{"formula": "cubic InAl3As4", "sg": "P-43m", "case": "boron-for-indium substitution, ordered compound, μi set to the pure elements", "xc": "DFT-HSE06", "remark": "not checked against measurements", "ΔHf (EF = E_VBM + Eg/2) [eV]": 1.68, "stable charge state q at midgap EF [e]": 0.00, "formation energy at the VBM for charge state 0 [eV]": 1.68}
{"formula": "Ti(N(CH3)2)2Cl2 adsorbed on Al-terminated Al3Ti(110) precovered with 2.9 CH3CH(CH2)CH3 per nm²", "case": "lateral cell area: 1.4 nm²", "xc": "optB88-vdW//rev-vdW-DF2", "remark": "the search may have missed a lower arrangement of the layer; a rough estimate, and no saddle; the path's top lies elsewhere", "adlayer penetration energy, referenced to the gas-phase molecule [eV]": 0.01}
{"formula": "α-cristobalite SiO2(101) with 4.9 single silanols per nm²", "case": "band of the Si-O stretch of OH bonded to Si (mixed with the bend of OH bonded to Si; motion of the slab's own bonds; the lower in wavenumber of 2 such; 2 modes per cell) at the reacting site after the step La-O-H* + HfCl4 → La-O-HfCl3* + HCl (earlier: LaCp3 binds at O-H and loses Cp as CpH, then H2O replaces the grafted group's Cp with OH, releasing CpH (twice)), 1.6 nm² cell", "xc": "r2SCAN+rVV10", "remark": "not checked against measurements; the product may have lower forms", "IR band intensity per simulation cell (electric field along the surface normal) [km/mol]": 210}
{"formula": "cubic Rh", "sg": "Fm-3m", "case": "S randomly substituted for Rh, c = 5.8/100 per lattice site", "xc": "r2SCAN on PBEsol geometries", "remark": "many defects may have changed form on relaxing", "approx. Rh share of PDOS(EF) [%]": 99, "approx. S share of PDOS(EF) [%]": 1}
{"formula": "polar orthorhombic (Pca21) HfO2 with Sc on 6.25% of the cation sites and H on 3.12% of the anion sites", "case": "stress-free, one quasi-random Hf30Sc2O62H2 cell, uniform polarization reversal with oxygen crossing the cation planes, through Pbcm", "xc": "r2SCAN+rVV10", "V/N_cation at the transition state [Å^3]": 32.31, "calculated band gap Eg (at the transition state) [eV]": 4.84}
{"formula": "wet-etch step in which H3PO4 in water breaks the Si-O bond of the SiO2 cluster model Si(OSiH3)(OH)2-OSiH3", "case": "1 further explicit water, etchant at 1 mol/L, a second alternative to the lowest path found, associative path", "xc": "LC-ωPBE-D3(BJ)/SMD//B3LYP-D4", "remark": "this method missed its lab check; a structure keeps a stray imaginary mode", "activation free energy at 25 °C (largest rise from the reactants or any earlier minimum) [kJ mol⁻¹]": 79.5}
{"formula": "cubic ZnTe", "sg": "F-43m", "case": "(100) cleavage, cleaved between atomic layers 1.53 Å apart, one surface Zn-terminated and the other Te-terminated", "xc": "DFT-r2SCAN", "broken-bond density [per nm²]": 10.7, "elastic stiffness C′_33 (x′_3 along the plane normal) [GPa]": 72}
{"formula": "cubic MgZn3Se4", "sg": "P-43m", "case": "carbon-for-magnesium substitution, atomically ordered alloy", "xc": "G₀W₀@r2SCAN + r2SCAN relaxation energies", "remark": "the host's gap may be too narrow; not converged with the cell's size; not checked against measurements", "(2+/+) thermodynamic transition level above the valence band edge [eV]": 1.31}
{"formula": "C2H6 adsorption complex on clean Ti(0001)", "case": "adsorbed as the whole molecule, 0.84 per square nanometre", "xc": "r2SCAN+rVV10", "remark": "the slab's magnetism is unchecked; the slab's magnetism is probably much exaggerated", "surface preparation energy (distortion to the adsorption geometry) [eV]": 0.03, "adsorbate distortion energy [eV]": 0.01, "interaction energy of adsorbate and substrate frozen in their adsorbed geometries [eV]": -0.27, "adsorption energy contribution from nonlocal vdW correlation [eV]": -0.17}
{"formula": "InP", "case": "chlorine-for-phosphorus substitution, charge q = 0, off-site relaxation of Cl, quasi-interstitial beside the vacant site", "xc": "DFT-HSE06", "distance r(Cl–In) to the 2 nearest In atoms adjacent to Cl or to its site before relaxation [Å]": 2.58, "d(Cl–In) for the 3rd–4th closest In atoms among the neighbours of Cl and of its original site [Å]": 3.13}
{"formula": "F_O defect in melt-quenched amorphous InGaZnO4 (quench rate: 270 K/ps)", "case": "O site coordinated by two Ga (1.88, 2.22 Å) and two In (2.18, 2.30 Å) in the pristine host, Fermi level at CBM, relative to ½F2 and ½O2", "xc": "DFT-r2SCAN", "remark": "a learned potential made the glass; not checked against measurements; one site in one model; may include the glass's own relaxation; includes a lasting rearrangement of the glass", "formation energy in charge state -1 [eV]": 0.05}
{"formula": "Mo", "sg": "Im-3m", "case": "Ru-O pair (Ru on Mo's site and interstitial O), 108-site supercell, 4.84 Å apart, sharing 1 host neighbour, O beside 6 Mo", "xc": "DFT-r2SCAN", "minimum O-Mo distance [Å]": 1.96}
{"formula": "AlN", "case": "boron-for-aluminum substitution adjacent to a magnesium-for-aluminum substitution, charge 0, Cs symmetry, local vibrational mode: the 2nd highest of 3", "xc": "DFT-r2SCAN", "remark": "may lie within the host's longitudinal optical band", "harmonic frequency ω [1/cm]": 930, "harmonic vibrational frequency with the defect's ¹¹B replaced by ¹⁰B [1/cm]": 954}
{"formula": "an O vacancy in amorphous In-Ga-Zn oxide (In:Ga:Zn = 4:2:3)", "case": "21 sampled sites that can trap electrons, Fermi level at the conduction band minimum", "xc": "HSE06 (relaxed in HSE06)", "remark": "a learned potential made the glass; not checked against measurements", "fraction of sites with stable charge state +2 [%]": 67, "fraction of sites with stable charge state 0 [%]": 33}
{"formula": "the gas-phase silylation VOCl3 + SiH2Cl2 → VO(SiHCl2)Cl2 + HCl", "xc": "CCSD(T)//ωB97X-D3(BJ)", "remark": "not checked against measurements; its basis overbinds saddles with such heavy atoms, so the barrier is probably too low", "ΔH‡(298 K) relative to separated reactants on the singlet surface [kJ mol⁻¹]": 155.7}
{"formula": "trigonal Cu2Al3", "sg": "P-3m1", "case": "isolated [0001] wire in vacuum, 0.43 nm in diameter,, 5-atom Al3Cu2 repeat unit", "xc": "PBEsol on rescaled r2SCAN geometries", "remark": "this method missed its lab check on elements' work functions", "Φ [eV]": 4.03}
{"formula": "gas-phase dissociative electron attachment e⁻ + NbF5(NHMe2) → NbF5⁻ + HNMe2", "xc": "B2GP-PLYP-D3(BJ)//ωB97X-D3(BJ)", "remark": "not checked against measurements", "minimum energy thermochemically required for the reaction at 0 K [eV]": -0.40}
{"formula": "4H-SiC", "case": "phosphorus-for-silicon substitution adjacent to the oxygen interstitial, 4H polytype, charge -1, Cs symmetry, local vibrational mode: the 4th highest of 5, mostly of atoms other than the defect's O and P, in a phonon gap", "xc": "DFT-r2SCAN", "fractional contribution to the mode kinetic energy from a C neighbour 1.91 Å away from the P of the defect": 0.03}
{"formula": "otherwise clean (110)-oriented GaAs surface", "case": "reaction CH3* + H* → CH4(g) (recombinative desorption) at two bonded surface atoms (In-CH3 and As-H), lateral cell area of 1.35 nm²", "xc": "r2SCAN+rVV10", "remark": "not checked against measurements", "E_rxn to fully separated products [eV]": -0.40, "reaction energy with products still adsorbed [eV]": -0.60, "desorption energy E_des (gaseous product) [eV]": 0.21}
{"formula": "CaSi2", "sg": "R-3m", "case": "antisite disorder, long-range order parameter 0.75, where 1 is ordered and 0 random", "xc": "r2SCAN on PBEsol geometries", "remark": "the lattice partly rebuilt itself on relaxing", "approx. Ca share of PDOS(EF) [%]": 42, "approx. Si share of PDOS(EF) [%]": 58}
{"formula": "N on O's site near the interface of amorphous HfO2 on amorphous InGaZn4O7", "case": "4.0 Å into the amorphous InGaZn4O7 from interface 2, at a site bonded to 1 Ga + 2 Zn", "xc": "TASK", "remark": "one site in one model; includes a wider rearrangement of the stack; not converged with the cell's size; the same calculation in HSE06 missed its lab check", "effective correlation energy U_eff at charge state +3 [eV]": 0.49}
{"formula": "orthorhombic TiSi2", "sg": "Cmcm", "case": "bound P–vacancy pair, with the vacancy on the Ti site,, P adjacent to 8 Si, relative to the defect-free crystal and gas-phase P2, pure Ti as reservoir for the removed Ti", "xc": "r2SCAN+rVV10 on rescaled r2SCAN geometries", "remark": "not checked against measurements", "energy of solution ΔE_sol (ZPE not included) [eV]": 3.47, "ΔE_sol (with r2SCAN ZPE correction) [eV]": 3.49}
{"formula": "pre-reaction complex of the gas-phase protonolysis RuOF4 + (CH3)2NNH2 → RuO(CH3N(CH3)NH)F3 + HF", "case": "singlet state", "xc": "r2SCAN-D4//ωB97X-D3(BJ)", "remark": "not checked against measurements", "298 K enthalpy referenced to the isolated reactants [kJ mol⁻¹]": -140.1}
{"formula": "clean Pt(111) surface", "case": "C atom (in CO; bonded to O, and to 3 Pt of the surface) of the adsorbed product of the step Ni(CO)4 → Ni(CO)3* + CO*, θ = 0.94 nm⁻²", "xc": "PBEsol ΔSCF on r2SCAN+rVV10 geometries", "remark": "its lab check passed, but had no case like this; the program warned about the relaxation's electronic state; the product may have lower forms", "binding energy of the C 1s photoemission line (zero at the Fermi level, calibrated using one measured line) [eV]": 285.89}
{"formula": "beta-Si3N4", "sg": "P63/m", "case": "Ge on Si's site next to Ge on Si's site, charge -1, spin 1/2, about C1 symmetry, nucleus: Ge with 4 N at 1.87 to 1.93 Å, part of the defect and with the most spin", "xc": "DFT-HSE06", "remark": "this charge is never the stable one; the isotropic part lacks core polarization", "smallest-magnitude principal value of the ⁷³Ge hyperfine tensor [MHz]": -560, "⁷³Ge principal hyperfine coupling constant of intermediate magnitude [MHz]": -563, "largest-magnitude principal value of the ⁷³Ge hyperfine tensor [MHz]": -595}
{"formula": "aqueous [Cr(H3SiO4)(OH)(H2O)4]⁺", "case": "octahedral, quartet, ligand bound by 1 O, protonated at O ×3; ligand, in any protonation state: silicate", "xc": "B3LYP-D4/C-PCM with no outer waters", "Cr–O(ligand) bond length [Å]": 1.904, "r(Cr-OH) [Å]": 1.893, "shortest Cr–OH2 bond length [Å]": 2.042, "longest Cr–water bond distance [Å]": 2.085}
{"formula": "amorphous In-Ga-Zn-O (In:Ga:Zn = 3:1:1)", "case": "In atom (with a share of the trapped electrons; neighbours O at 2.05, 2.14, 2.26 and 2.26 Å; nearest metal In at 3.01 Å; 1.89 Å from the defect) at an O vacancy (charge 0; the missing O was bonded to 3 In; nearest metals In at 1.7 Å, In at 1.9 Å, In at 2.0 Å, In at 3.6 Å and Zn at 3.7 Å)", "xc": "LAK on r2SCAN geometries", "remark": "such values missed their lab check, which had only other elements; a learned potential made the glass", "C_Q (e²qQ/h) of ¹¹⁵In [MHz]": -169, "quadrupole asymmetry parameter η": 0.35}
{"formula": "sapphire (Al2O3)", "case": "carbon-for-aluminum substitution adjacent to a zirconium-for-aluminum substitution, charge -1, spin 1/2, about C1 symmetry, nucleus: O with 3 Al at 1.77 to 1.88 Å, 2.45 Å from the atom with the most spin", "xc": "DFT-HSE06", "remark": "this charge is never the stable one", "¹⁷O isotropic hyperfine coupling constant [MHz]": -23.8, "¹⁷O dipolar hyperfine coupling T (A∥ = a_iso + 2T) [MHz]": -4.99, "¹⁷O quadrupole coupling constant [MHz]": 3.34, "η": 0.70, "Voronoi spin population of the atom [electrons]": 0.029, "PAW-sphere s spin population of the atom [electrons]": 0.003}
{"formula": "In-Ga-O in the amorphous phase (In:Ga at. ratio 1:5)", "case": "O atom (bonded to 3 Ga; 3.06 Å from the defect) at an O vacancy (charge +2; the missing O was bonded to 1 In and 2 Ga; nearest metals Ga at 1.9 Å, In at 2.2 Å, Ga at 2.3 Å, Ga at 3.2 Å and Ga at 3.3 Å)", "xc": "DFT-r2SCAN", "remark": "not checked against measurements; a learned potential made the glass; without the cell's charged background, about 0.2 eV higher per unit of positive charge; with the core hole its sign may differ", "initial-state chemical shift of the O 1s binding energy from its mean in the defect-free film [eV]": 0.31, "initial-state O 1s core-level binding energy shift relative to the same atom in the defect-free structure [eV]": 0.15}
{"formula": "Mg3CdTe4", "sg": "P-43m", "case": "Bi on Mg's site, an ordered alloy", "xc": "r2SCAN+rVV10", "number of unpaired electrons in the +1 charge state": 0.0, "number of unpaired electrons in the 0 charge state": 1, "number of unpaired electrons in the -1 charge state": 0.0, "on-site magnetic moment of Bi in the 0 charge state, integrated over the PAW sphere [μ_B]": 0.47}
{"formula": "orthorhombic NiSi", "sg": "Pnma", "case": "freestanding 0.67 nm (010) film, thickness: 4 atomic layers, top-side adsorbate: ordered Cl at 3.5 atoms/nm², temperature: 300 K, transport direction: [001]", "xc": "PBEsol on rescaled r2SCAN geometries", "remark": "not checked against measurements", "ballistic Landauer conductance per unit width at μ − EF = -0.2 eV [G₀/nm]": 3.33, "ballistic Landauer conductance per unit width at μ − EF = -0.1 eV [G₀/nm]": 3.23, "ballistic Landauer conductance per unit width at μ − EF = +0.1 eV [G₀/nm]": 2.89, "ballistic Landauer conductance per unit width at μ − EF = +0.2 eV [G₀/nm]": 3.74}
{"formula": "amorphous In-Ga oxide (In:Ga = 3:1)", "case": "O atom (bonded to 3 In and 1 Ga; 2.90 Å from the defect) at an O vacancy holding one H (charge +1; as H on metal; the missing O was bonded to 2 In and 2 Ga; nearest metals Ga at 1.9 Å, In at 2.3 Å, Ga at 2.4 Å, In at 2.5 Å and Ga at 3.4 Å)", "xc": "DFT-r2SCAN", "remark": "not checked against measurements; a learned potential made the glass; the structure isn't a minimum in HSE06; includes a lasting rearrangement of the glass; without the cell's charged background, about 0.2 eV higher per unit of positive charge; with the core hole its sign may differ", "initial-state chemical shift of the O 1s binding energy from its mean in the defect-free film [eV]": 0.65, "initial-state O 1s core-level binding energy shift relative to the same atom in the defect-free structure [eV]": 0.29}